Simulation summary

According to HSE06, trigonal TiWVC₃ (P3m1, #156) has an elastic constant C33 of 589.4 GPa, an elastic constant C44 of 244.9 GPa, a Poisson's ratio (Hill average) of 0.229, a longitudinal speed of sound in a polycrystal of 8.344 km/s, a transverse speed of sound in a polycrystal of 4.947 km/s and an elastic Debye temperature of 767.4 K.

At the HSEsol+SOC level, cubic AlPtCu₄ (F4̄3m, #216) (on the lattice of MgPtCu4) shows a calculated band gap of 0.00 eV.

According to PBEsol+D3(BJ), Cs3RbAu2P2 (Pm) has an electron effective mass of 0.26 m_e.

According to PBEsol, hexagonal KIF₂ (P6₃/mmc, #194) has a static dielectric constant of 5.8.

According to PBEsol, cubic Cs₂SiCl₆ (Fm3̄m, #225) has a calculated smallest direct gap of 3.249 eV.

At the HSE06 level, monoclinic Mg₂Sc₂MoWO₈ (C2/m, #12) (+0.75% uniaxial strain along [010]) (remark: not the ground state) shows a lowest optical phonon at the zone centre (negative if imaginary) of -214.1 cm⁻¹.

At the PBEsol level, CdZn3S4 (Pmm2) shows a formation energy of -0.77 eV/atom.

At the PBEsol level, monoclinic Sn₂GeC₅ (Pm, #6) (remark: doubtful) shows a lattice constant c of 7.138 Å.